Computed values

Task: estimate the r²SCAN result for hexagonal HfRuSb (P-62m, #189).
Answer: atomic volume 18.6 Å3/atom

Q: What does HSEsol give for LiSnCl3 (R3c)?
A: The atomic volume is 24.5 Å3/atom.

Task: estimate the optB86b-vdW result for tetragonal PbBiO2F (P4/nmm, #129).
Answer: atomic volume 16.2 Å3/atom

Task: estimate the HSE result for monoclinic lithium strontium germanate (Pc, #7).
Answer: atomic volume 13.8 Å3/atom